DFT results

Task: estimate the r²SCAN+rVV10 result for SrBa₃B₈O₁₆ in P2.
Answer: average volume per atom 13.4 A^3/atom

Q: What does r²SCAN+rVV10 give for Fe₂AgCsTe₄ in P2?
A: The average volume per atom is 36.2 A^3/atom.

Q: What does PBE give for Sc₂H in P3m1?
A: The average volume per atom is 17.2 A^3/atom.

Q: What does r2SCAN give for Pt₄K₂Si in I4̄m2?
A: The average volume per atom is 24.4 A^3/atom.